Computed values

a single Al adatom on Ir(111) under 1.5% of biaxial tension
functional: RPBE
remark: not checked against measurements
adatom migration barrier for hopping in the most favorable direction: 0.269 eV